Calculated properties

When In2Se3 [P63mc] (carriers: both) is calculated with DFT-HSE06, the smallest HSE06 direct gap between the top two valence bands near the band edge is 0.16 eV, the HSE06-calculated contrast of electron vs. hole directions is 33.0 and the HSE06 mean effective mass m* of the heavier charge carrier is 0.79 m₀.